Compound  Space group  Case  Functional  Remark  Result
a regular Hf-O bond near the interface of orthorhombic Hf0.5Zr0.5O2(100) on amorphous SiO2  -  0.2 Å into the orthorhombic Hf0.5Zr0.5O2 from interface 1, total charge 0, reaction: among the atoms of Hf-O + H2O, a step that breaks Hf-O, O-Si and O-H and forms O-H  r2SCAN meta-GGA  one path at one site in one model; not checked against measurements  ΔE_IS vs. neutral site + H2O(g) -1.04 eV; energy of the final state with respect to the neutral site plus free H2O -0.82 eV
gaseous MnCp2  -  name: bis(cyclopentadienyl)manganese  r2SCAN-D4//ωB97X-D3(BJ)  not checked against measurements; a ground state's spin is unsure  vertical electron affinity 0.40 eV
a-Ga2O3  -  O atom (bonded to 3 Ga; to 4 Ga without the defect; 2.76 Å from the defect) at interstitial H (charge -1; as H on metal; nearest metals Ga at 1.6 Å, Ga at 1.9 Å, Ga at 2.8 Å, Ga at 2.9 Å and Ga at 2.9 Å)  LAK on r2SCAN geometries  such values missed their lab check; a learned potential made the glass; usually not the lowest form at this charge  ¹⁷O NMR quadrupolar coupling parameter C_Q 1.89 MHz
the gas-phase dissociative ionization e⁻ + MgF2 → MgF + F⁺ + 2 e⁻  -  -  ωB97M-V//ωB97X-D3(BJ)  not checked against measurements  thermochemical threshold at 0 K 23.42 eV
aqueous-phase scission of the silicon–oxygen bond in Si(OSiH3)2(OH)-OSiH3 (a molecular model for SiO2) by the NH2O⁻ ion  -  associative attack at 1 molar etchant, with 3 more water molecules included explicitly  LC-ωPBE-D3(BJ)/SMD//B3LYP-D4  this method missed its lab check  free energy of the pre-reaction complex with respect to the isolated reactants at 25 °C -25.4 kJ/mol; Gibbs free energy of the first transition state (Si-O bond formation and 2 H transfers) relative to the separated reactants at 25 °C 38.4 kJ/mol; ΔG(INT1, adduct) at 25 °C relative to separated reactants -5.1 kJ/mol; ΔG_TS2 relative to the free reactants (Si-O bond forming, T = 25 °C) 42.2 kJ/mol; free energy of intermediate 2 (an adduct) with respect to the isolated reactants at 25 °C 27.5 kJ/mol; G(TS3, Si-O breaking + H transfer) − G(separated reactants) at 25 °C 30.4 kJ/mol
a-InGaZnO4  -  O atom (bonded to 1 In and 3 Zn; 3.81 Å from the defect) at an O vacancy (charge +2; the missing O was bonded to 1 Ga and 2 Zn; nearest metals Zn at 1.9 Å, Ga at 2.1 Å, Zn at 2.6 Å, Zn at 2.8 Å and Zn at 3.3 Å)  HSE06 on r2SCAN geometries  such values missed their lab check; a learned potential made the glass  ¹⁷O NMR quadrupolar coupling parameter C_Q 3.74 MHz
clean Si(001)-2×1  -  band of the Si-H stretch of SiH2 bonded to Cl and Si (2 modes per cell) at the reacting site after the step SiH3Cl(g) → SiH2Cl* + H* (at the two atoms of one dimer (bare Si and bare Si)), 2.4 nm² cell  r2SCAN+rVV10  the product may have lower forms  intensity-weighted mean harmonic frequency 2200 cm⁻¹; Morse-corrected vibrational frequency 2121 cm⁻¹; harmonic frequency of the deuterated isotopologue (D replacing H) 1581 cm⁻¹
isolated neutral C–Zn atom pair  -  spin-polarized (unrestricted), lowest state found  scalar-relativistic r2SCAN  -  number of spin-up minus spin-down electrons with the atoms 0.125 Å apart 0.00; number of spin-up minus spin-down electrons with the atoms 0.15 Å apart 0.00; number of spin-up minus spin-down electrons with the atoms 0.2 Å apart 0.00; number of spin-up minus spin-down electrons with the atoms 0.25 Å apart 0.00; number of spin-up minus spin-down electrons with the atoms 0.3 Å apart 0.00; number of spin-up minus spin-down electrons with the atoms 0.35 Å apart 0.00
a-Al2O3 on a-InGaZnO4  -  Al atom (bonded to 5 O at 1.74 to 1.98 Å; 2.2 Å from the defect's centre; 2.9 Å into the amorphous Al2O3 from the interface) at an O vacancy (charge +2; 5.1 Å into the amorphous Al2O3 from the interface) in a stack  PBEsol ΔSCF on HSE06 geometries  atoms' shifts narrowly missed their lab check; one small model of the interface; includes a wider rearrangement of the stack; the frozen core made Al's shifts 12% off in test molecules  Al 2p chemical shift relative to the same atom in the absence of the defect 0.90 eV; Al 2p binding-energy shift excluding final-state screening, vs. the same atom with no defect 0.93 eV; final-state term of ΔE_B(Al 2p) relative to the same atom in the defect-free model -0.03 eV
4H-silicon carbide  -  potassium interstitial, using elemental reference phases for the atomic chemical potentials  r2SCAN with HSE06 band edges  a lower state may be missing; not checked against measurements  formation energy ΔE_f with the Fermi level at the center of the bandgap 12.17 eV; preferred defect charge q with the electron chemical potential at mid-gap 1 e
gas-phase reaction SiCl(CH3)3 + C6H5OH → Si(CH3)3(OC6H5) + HCl  -  second reactant: a molecular model of a phenolic hydroxyl; surface modeled: an oxidised carbon mask, or a resist  r2SCAN-D4//ωB97X-D3(BJ)  not checked against measurements  ΔH‡(298 K) relative to separated reactants on the singlet surface 106.9 kJ/mol
bare Ru(0001)  -  reaction toluidine → C7H8N* + H* (by C-H scission; toluidine = p-toluidine), 1.01 nm² cell, gas at 10 Pa  transition-state theory on optB88-vdW//r2SCAN+rVV10  r2SCAN+rVV10 missed its lab check on sticking probabilities; assumes that the H is carried off  log10 of the site-normalised net rate (s⁻¹) at 150 °C, parallel reactions not considered 4.1; log10 of the site-normalised net rate (s⁻¹) at 250 °C, parallel reactions not considered 4.3; log10 of the site-normalised net rate (s⁻¹) at 350 °C, parallel reactions not considered 4.3; log10 of the site-normalised net rate (s⁻¹) at 450 °C, parallel reactions not considered 4.3
H interstitial in amorphous In-Ga-Zn-O (In:Ga:Zn = 4:1:1)  -  defect charge -1, OH group bound through O to two In (2.12, 2.31 Å) and one Zn (2.13 Å), next-nearest O at 2.5 Å from H  r2SCAN meta-GGA  a learned potential made the glass; this method's wavenumbers just missed their lab check  ν_O-H (harmonic) 3529 cm⁻¹; d(O–H) 0.973 Å; Bader charge of H 0.54 e
surface dissociation of adsorbed N2 to 2 adsorbed N atoms on the silicon-terminated (10-12) facet of TaSi2  -  -  RPBE//rev-vdW-DF2  -  activation barrier relative to the adsorbed reactant 1.34 eV; TS energy vs. gas-phase reactant 1.35 eV
the gas-phase dissociative ionization e⁻ + Pt(CO)4 → Pt(CO)3 + CO⁺ + 2 e⁻  -  -  PBE0-D3(BJ)//ωB97X-D3(BJ)  not checked against measurements  thermochemical threshold at 0 K 14.71 eV
wurtzite InN  P63mc  Si on In's site, with the pure elements as reservoirs  HSE06 hybrid DFT  an unsure finite-size correction; not checked against measurements  formation energy ΔE_f with the Fermi level at the center of the bandgap -3.42 eV; preferred defect charge q with the electron chemical potential at mid-gap 1 e; formation energy at the VBM for charge state +1 -3.76 eV
the gas-phase reaction Hf(iPr)4 → Hf(iPr)3 + iPr  -  -  a collision-limit estimate on ωB97M(2)//PBE0-D3(BJ)  not checked against measurements  log10(k∞,max/s⁻¹) at 200 °C -13.7; log10(k∞,max/s⁻¹) at 300 °C -7.7; log10(k∞,max/s⁻¹) at 400 °C -3.5
SiHF2-GeH3 + H2O2 reaction in water (Si–Ge bond oxidation, cluster model of SiGe)  -  explicit solvation by 3 extra waters, 1 molar etchant, oxidation in more than one elementary step  ωB97M-V/SMD//B3LYP-D4  this method missed its lab check  free energy of the pre-reaction complex with respect to the isolated reactants at 25 °C 26.3 kJ/mol; Gibbs free energy of the first transition state (Si-O bond formation and H transfer) relative to the separated reactants at 25 °C 32.6 kJ/mol; Gibbs free energy of the intermediate (adduct) relative to the separated reactants at 25 °C 31.5 kJ/mol; Gibbs free energy of TS2 (Ge–O bond formation, Si–Ge and O–O bond cleavage, H transfer) relative to the separated reactants at 25 °C 62.1 kJ/mol; G_rel of the product complex (25 °C, reference: infinitely separated reactants) -451.5 kJ/mol
C11b MoSi2(110) / one sheet of h-BN / C11b MoSi2(110) junction  -  listed from the bottom up, matched at 1:3:1 surface cells, strained by up to 2.2%, close-packed rows parallel, taking the sheet's zigzag rows  r2SCAN + Landauer transport  this method missed its lab check on sharp joins of pure metals; an idealized interface; sensitive to the cell, as the crystal has few channels  specific resistance 28.0 fΩ m²; mean electron reflectance 76.3 %; ballistic Landauer conductance per unit area 0.02723 ×10¹⁵ S/m²
alpha-aluminum fluoride  -  beryllium on the aluminum site  HSE06 hybrid DFT  a lower state may be missing; the host's gap may be too narrow; not checked against measurements  (+1/0) defect level above the top of the valence band 1.49 eV; (+1/0) defect level below the bottom of the conduction band 9.04 eV; (0/−1) defect level above the top of the valence band 1.86 eV; (0/−1) defect level below the bottom of the conduction band 8.68 eV
phosphosilicate glass (P/Si molar ratio 0.125, simulated as Si32P4O74)  -  reaction Si-O + H2 → Si-H + H-O of one molecule with one Si-O bond, search over bonds of this kind, lowest result  r2SCAN+rVV10  this method missed its lab check on reaction energies; the glass is a bond-switching model  reaction energy ΔE referenced to the isolated molecule and the bare glass, negative if favorable 0.51 eV
aqueous-phase attack of the H2F3⁻ ion that cleaves the Si–N bond of SiF3-NHSiH3 (a cluster representing silicon nitride)  -  associative attack at 1 molar etchant, with 3 more water molecules included explicitly  PBE0-D3(BJ)/SMD//B3LYP-D4  this method missed its lab check  free energy of the pre-reaction complex with respect to the isolated reactants at 25 °C 24.9 kJ/mol; Gibbs free energy of the first transition state (Si-F bond formation and H transfer) relative to the separated reactants at 25 °C 33.4 kJ/mol; ΔG(INT1, adduct) at 25 °C relative to separated reactants -17.3 kJ/mol; G(TS2) − G(separated reactants) for H transfer at 25 °C -3.0 kJ/mol; free energy of intermediate 2 (an adduct) with respect to the isolated reactants at 25 °C -16.7 kJ/mol; Gibbs energy ΔG of transition state 3 (silicon–oxygen bond formation) at 25 °C with respect to the reactants at infinite separation -5.1 kJ/mol
I in place of one Ir atom in the top plane of the Ir(111) surface  -  I relaxes off the site  r2SCAN+rVV10 on rescaled rev-vdW-DF2 geometries  the same calculation in rev-vdW-DF2 missed its lab check on pure metals; metastable, as the impurity lies lower away from the site  E_sub (I from HI(g) − ½H2(g), Ir to Ir(s)) -0.44 eV; energy of segregation from the corresponding site 4.4 Å deep to this site (negative if favorable) -5.22 eV
bare W(110)  -  reaction Hf(NMe2)4 → C8H23HfN4* + H* (by C-H scission; Hf(NMe2)4 = tetrakis(dimethylamido)hafnium) at a full inhibitor layer of pyrrole (bound by pyrrole → C4H4N* + ½ H2; 4.7 per nm²), less one molecule per cell,, 1.48 nm² cell  r2SCAN+rVV10  not checked against measurements  transition-state energy relative to the separated reactants -0.39 eV; activation barrier from the adsorbed state 0.80 eV; increase in TS energy caused by the inhibitor, relative to the uninhibited surface, each at its best site 3.23 eV; final-state energy with products adsorbed, relative to reactants at infinite separation -0.70 eV